DFT results

r2SCAN run on ruthenium monoaluminide (Pm-3m), suspended (110)-oriented film, 1.05 nm in thickness,, 5 atomic layers, with 7.9 F atoms/nm² adsorbed in an ordered layer on the top face (remark: magnetic here, unlike the bulk, perhaps spuriously) finished: adsorption height of F relative to the highest film atom = 1.26 Å, minimum distance between adsorbed F and its nearest Al neighbor = 1.96 Å
rev-vdW-DF2 run on CH₂CHCCH* → CHCHCCH* + H* on Ru(10-15) (remark: this method missed its lab check) finished: activation barrier relative to the adsorbed reactant = 0.49 eV, saddle-point energy with respect to the gaseous reactant = -3.69 eV